DFT (r2SCAN) run on Al2Cu2Pd2ZrHf [#115], Ga on the Al site (Ga_{Al}) (site 1 of 2), on 1 of 8 sublattice sites finished: lattice constant a = 4.453 Å, lattice constant c = 6.315 Å, mean distance from the doped site to its 8 nearest neighbours = 2.747 Å, change in volume per atom = -0.085 %
rMS-RPBEl run on Ir3Ti2Ca [#123] (remark: doubtful) finished: density of states within about 0.4 eV of the Fermi level = 0.513 states/eV per atom
hybrid DFT (HSE06) run on PtAg8 [I4/mmm], Pd substituting for Ag (next to 10 Ag and 2 Pt), 1 in 24 finished: substitution energy = -0.3 eV
DFT (PBEsol) run on Ti2ZnAl3, (100) film, about 8 Å thick (on the ordered crystal's own axes), with Ga for the outermost Al finished: density of states within about 0.2 eV of the Fermi level = 0.649 states/eV per atom
SG4 run on In6Au2Pd [#71], (0 0 1) slab, 20.6 Å thick (remark: doubtful: it includes the strain energy of another functional's geometry) finished: surface energy = 0.8 J/m2
HSE12 run on Cd5S4Te [#119] finished: calculated smallest direct gap = 1.710 eV; vs experiment: CdS0.8Te0.2 (alloy, wurtzite, P63mc): optical gap = 2.0 eV (film, direct allowed transition, optical transmission)
r²SCAN+SOC run on Bi2PtSe [#166], Te on the Se site (Te_{Se}), on 1 of 7 sublattice sites finished: density of states within about 0.4 eV of the Fermi level = 0.498 states/eV per atom
hybrid DFT (HSE06) run on Sr2TlInI6 [R3], neutral I interstitial, 30-atom cell finished: calculated widest gap near the Fermi level = 2.412 eV, calculated gap between filled and empty levels = 0.671 eV, net spin moment of the cell = 1 μB, largest spin moment on one atom = 0.332 μB
r²SCAN+D3(BJ) run on stannite SnCdCu2Te4, Si on the Te site (Si_{Te}), on 1 of 16 sublattice sites finished: calculated gap between filled and empty levels = 0.000 eV
PET-MAD-S 1.6 (machine-learned potential) run on In2Mg2Sr2Ba [#166] (remark: without LO-TO splitting) finished: top optical phonon = 203 cm-1
DFT (PBEsol) run on Ag2SrTe2 [#15] finished: mean electron mass = 0.34 m_e
DFT (PBEsol) run on AlRu4Ta3 [#166], Mn on the Ta site (Mn_{Ta}) (8-fold site), on 1 of 12 sublattice sites finished: density of states within about 0.4 eV of the Fermi level = 0.649 states/eV per atom, largest spin moment on one atom = 3.667 μB
rev-vdW-DF2 run on VMoSe2Te2 [#187] finished: density of states within about 0.4 eV of the Fermi level = 0.526 states/eV per atom, spin polarisation near the Fermi level = -19.27 %, largest spin moment on one atom = 0.744 μB
PET-OMat-S (machine-learned potential) run on FeSnMgF6 [#5], (1 0 0) slab, 5.3 Å thick finished: surface energy = 0.4 J/m2
DFT (r2SCAN) run on AuAgF6 [P312], S substituting for F, 1 in 18 finished: net spin moment of the cell = 1 μB, largest spin moment on one atom = 0.687 μB
SevenNet-0 (machine-learned potential) run on InAl3Sc4Y2N10 [#12] finished: shear modulus (Hill average) = 99.39 GPa, Young's modulus (Hill average) = 255.0 GPa, highest zone-centre vibration of the computed cell = 673.4 cm⁻¹, energy of mixing from YSc2In2N5 and YSc2Al2N5 in the C2/m structure = -2.110 meV/atom, Poisson's ratio (Hill average) = 0.283, longitudinal speed of sound in a polycrystal = 8.088 km/s
DFT (PBEsol) run on AlZn3Ag12 [#123] finished: density of states within about 0.4 eV of the Fermi level = 0.293 states/eV per atom
DFT (r2SCAN) run on Zn4TiZr [#216], neutral Zn vacancy defect (Vac_{Zn}), 24-atom host supercell finished: mean outward shift of the defect site's first shell of neighbours = -0.072 Å, largest shift of a host atom = 0.075 Å
DFT (r2SCAN) run on TaTiSr2O6 [#225], neutral Sr antisite on the Ti site (Sr_{Ti}), 40 atoms per supercell, pure elements as reference (remark: doubtful) finished: defect formation energy = 5.0 eV
GAM run on Cd2Pb8TeS3Se6 [#6] (remark: doubtful: it includes the strain energy of another functional's geometry) finished: energy of formation = -0.3 eV/atom
AM05 run on Ni2Nb3 [#139], neutral Ni antisite on the Nb site (Ni_{Nb}) (14-fold site), 25-atom host supercell finished: density of states within about 0.4 eV of the Fermi level = 1.036 states/eV per atom
DFT (r2SCAN) run on L12 Ni3Mn [#221], Ga on the Ni site (Ga_{Ni}), on 1 of 24 sublattice sites finished: density of states within about 0.4 eV of the Fermi level = 0.618 states/eV per atom, spin polarisation near the Fermi level = -29.25 %, largest spin moment on one atom = 3.639 μB
DFT (PBEsol) run on Mo3GeSi5 [#44] finished: volume = 14 Å³/atom
r²SCAN+SOC run on AlTi3C [#166], Cd on the Ti site (Cd_{Ti}), on 1 of 21 sublattice sites (remark: doubtful: it includes the strain energy of another functional's geometry) finished: substitution energy = 2.8 eV